Calculated properties

We ran r2SCAN+rVV10 on a C atom (in a molecule with no bond to the surface; bonded to 2 H, C and Si) of intact adsorbed Si(nPr)Cl3 on bare Cu(111) (coverage 1.14 per nm²) (remark: at best metastable, as a reacted form is lower) and found that its bond length C-H is 1.10 Å, its bond length C-C is 1.53 Å, its bond length C-Si is 1.84 Å and its height above the adsorbate-free surface's top heavy atom is 3.4 Å. We ran ωB97X-D3(BJ) on the gas-phase protolysis WCl3F2 + HF → WCl2F3 + HCl and found that its W-F distance (new bond in the first product) is 1.89 Å, its W-F Mayer bond order (new bond in the first product) is 0.94, its Hirshfeld charge on the W in the first product is 0.77 e, its H-Cl distance (new bond in the second product) is 1.28 Å and its H-Cl Mayer bond order (new bond in the second product) is 0.99. When a silicon vacancy near the interface of HfO₂/SiO₂ on the (110) surface of Si (4.4 Å into the Si from interface 4, the lower (110) face of Si against SiO2, at a site bonded to 4 Si, Fermi level at the VBM of Si, against Si) is calculated with DFT-HSE06 (remark: one site in one model; not checked against measurements), the formation energy (charge +2) is 4.21 eV, the formation energy (charge +1) is 3.83 eV, the formation energy (charge -1) is 4.63 eV and the formation energy (charge -2) is 5.69 eV. When an O atom (of a hydroxyl; neighbours Ga at 1.85 Å (which has 4 O), Zn at 2.20 Å (4 O), In at 2.22 Å (5 O); H at 1.015 Å; 1.01 Å from the defect) at interstitial H (charge +1; as a hydroxyl; nearest metals Ga at 2.5 Å, In at 2.7 Å, Zn at 2.7 Å, Zn at 2.7 Å and Zn at 2.9 Å) in amorphous phase of In-Ga-Zn-O with 1:1:2 cation stoichiometry (broadening width 1 eV, energies corrected to reproduce the experimental peak in ZnO) is calculated with r2SCAN with half a core hole (remark: such values missed their lab check; a learned potential made the glass), the onset of the O K-edge absorption (where the cross-section reaches 0.25 Mb) is 533.24 eV, the centroid of the O K-edge absorption (over 528 to 548 eV) is 540.65 eV, the peak energy of the O K-edge absorption (1st of 3 peaks) is 537.1 eV, the peak energy of the O K-edge absorption (2nd of 3 peaks) is 540.1 eV and the peak energy of the O K-edge absorption (3rd of 3 peaks) is 541.9 eV. We ran RPBE//r2SCAN+rVV10 on the reaction Pd* + 2 Cl* + H2(g) → Pd vacancy + PdHCl(g) + HCl(g) at a top Pd atom (originally bonded to 4 Cl) on α-PdCl₂(110) (1.55 nm² supercell) (remark: r2SCAN+rVV10 missed its lab check on which materials etch) and found that its overall reaction energy per atom removed is 2.38 eV. When the reaction MoH2Cp2* → MoH2(cyclo[CCHCHCHCH])(Cp)* + H* on Mo(111) is calculated with RPBE//rev-vdW-DF2 (remark: an adsorbate's ring lies on the surface, and has nearly left its metal; it probably has a faster way to split; only an estimate, as no saddle converged; further bonds break past the saddle), the activation barrier from the adsorbed reactant is 1.16 eV. We ran r2SCAN+rVV10 on r2SCAN geometries on the recoil ejection of AlF2 from the surface of rearranged form of amorphous Al2O3 with F, then modified (O replaced by 2 F: 0.9 per nm²) (entire AlF₂ fragment knocked perpendicularly away from the surface, initially held by 2 Al–O bonds with its Al atom 1.32 Å lower than the highest atom, lateral cell area 1.11 nm², 0 K) (remark: not checked against measurements; a learned potential made the glass) and found that its frozen-atom removal energy (to take neutral AlF2 far away with every atom frozen) is 7.94 eV. When the aqueous complexation of the [Cu(H₂O)₄]⁺ cation by the C₉H₆NO⁻ anion to produce [Cu(C₉H₆NO)(H₂O)] + 3 H₂O (ligand, in any protonation state: 8-hydroxyquinolinate) is calculated with ωB97M-V/SMD//B3LYP-D4 with 12 explicit outer waters plus a DLPNO-CCSD(T) correction found without them (remark: the same calculation in ωB97M-V/SMD missed its lab check; the method's mean absolute error on like measurements is 2.3 log units), the log10 of the binding constant at 25 °C is 11.1. When gaseous MeNH2 (name: methylamine) is calculated with binary-encounter-Bethe (BEB) theory on G0W0 levels//ωB97X-D3(BJ) (remark: not checked against measurements), the total electron-impact ionization cross section at 10 eV is 0.0205 Å², the total electron-impact ionization cross section at 12 eV is 0.253 Å², the total electron-impact ionization cross section at 15 eV is 0.694 Å², the total electron-impact ionization cross section at 20 eV is 1.96 Å², the total electron-impact ionization cross section at 30 eV is 3.92 Å² and the total electron-impact ionization cross section at 50 eV is 5.61 Å². When the reaction Rh(C2H4)2(acac)* → Rh(C2H4)(acac)* + C2H4* on Rh(111) precovered with 10.2 Si per nm² (1.57 nm² cell, acac: acetylacetonate) is calculated with harmonic transition-state theory on r2SCAN+rVV10//rev-vdW-DF2 (remark: the same calculation in rev-vdW-DF2 missed its lab check on clean surfaces' barriers; the surface itself rearranges; a bond is so stretched that an adsorbate may be little more than its pieces; an adsorbed state may be short-lived; no saddle was found on the path; the slab's lower magnetic state isn't used; may be too fast, as any rise to the separated fragments isn't counted; further bonds break past the saddle), the log10 of the forward rate constant in s⁻¹ (200 °C) is 8.3, the log10 of the forward rate constant in s⁻¹ (300 °C) is 9.7 and the log10 of the forward rate constant in s⁻¹ (400 °C) is 10.7. We ran DD-r2SCAN on Ga substituting for Si neighboring B substituting for Si in 4H-carborundum (ground-state structure at each charge state q) (remark: not checked against measurements) and found that its lowest principal value of the elastic dipole (positive if it expands the crystal) (charge -1, Fermi level at the valence band top) is -7.2 eV, its middle principal value of the elastic dipole (positive if it expands the crystal) (charge -1, Fermi level at the valence band top) is -3.0 eV and its highest principal value of the elastic dipole (positive if it expands the crystal) (charge -1, Fermi level at the valence band top) is 2.3 eV. When In on Mo's site in MoN in Pnma is calculated with RPBE on r2SCAN geometries (remark: not checked against measurements; the perfect host can distort, which makes this less sure), the solution energy (against bulk In and bulk Mo) is 3.34 eV. When Re substituting for As in monoclinic diarsenic triselenide in P2₁/c (4e Wyckoff site, 3 Se neighbours, mean distance 2.43 Å) is calculated with r2SCAN+rVV10 (remark: this charge state isn't settled), the distance from the Re atom to its nearest neighbour, Se (charge +2) is 2.30 Å, the displacement of the Re atom from the lattice site (charge +2) is 0.53 Å, the distance from the Re atom to its nearest neighbour, Se (charge +1) is 2.37 Å and the displacement of the Re atom from the lattice site (charge +1) is 0.52 Å. We ran PBEsol on rescaled r2SCAN geometries on an unsupported (0001) film with a thickness of 1.39 nm, made of titanium in P6₃/mmc (6-monolayer film, J ∥ [112̄0], 300 K) (remark: not checked against measurements; functionals differ widely on its moments) and found that its ballistic conductance per width is 15.8 G₀/nm, its ballistic conductance per cross-sectional area is 0.893 ×10¹⁵ S/m², its ratio to the bulk's ballistic conductance per area is 1.37, its ratio to the bulk's conductivity (at the same constant relaxation time) is 1.10 and its share of the ballistic conductance in the majority spin channel is 51 %. We ran ωB97M-V/SMD//B3LYP-D4 on the aqueous cleavage of the Ga-O bond of Ga(OH)2(H2O)-OZn(OH)(H2O)2 (a cluster model of an oxide of In, Ga, Zn or Sn, such as IGZO or ITO) by H2O2 (keeping its O-O bond) (3 further explicit waters, etchant at 1 mol/L, a path on which the metal first binds the new group) (remark: this method missed its lab check; includes the metal's uptake of water; the metal may hold too few waters; forms with a further bridge, which can be much lower, were left out) and found that its electronic energy of the first transition state relative to the separated reactants (Ga-O forms and H transfer) is -55.8 kJ/mol and its electronic energy of the second transition state relative to the separated reactants (Ga-O breaks) is -32.3 kJ/mol. We ran HSE06 + one-dimensional multiphonon theory on C on O's site in HfO2 in Pca21 (on the O site with 4 Hf neighbours at a mean 2.18 Å, net spin 0 μB at charge +6 and 1 μB at charge +5, in a metastable form at charge +6) (remark: it has rearranged away from the named sites; one charge is never the lowest (negative U); an unsure charge correction; a lower structure may be missing; the repulsion is overstated; such values missed their lab check badly, and real capture can be far faster) and found that its direct multiphonon capture cross-section at 300 K (hole capture at charge +5) is 1.7e-22 cm², its direct multiphonon capture cross-section at 450 K (hole capture at charge +5) is 2e-21 cm², its direct multiphonon capture coefficient at 300 K (hole capture at charge +5) is 1.1e-15 cm³/s and its activation energy of the capture cross-section near 300 K (hole capture at charge +5) is 0.17 eV.